DFT results

A tin-for-germanium substitution (next to 3 S) in Ge5SSe3Te (R3m) (1 in 20) was studied in HSE06, where its calculated largest eigenvalue gap in the neighborhood of the Fermi level equals 0.517 eV and its calculated E_gap (HOMO-LUMO) equals 0.517 eV.
Within r²SCAN+rVV10, Br substituting for Se (site 1 of 3) in Mo4Se3Te5 (Pm) (1 in 6) is found to have a unit-cell edge length a of 6.000 Å, a unit-cell parameter b of 3.471 Å, a c-axis length of 13.81 Å, an average distance from the dopant site to its 3 nearest neighbors of 2.647 Å and a ΔV_atom/V_atom of 0.702 %.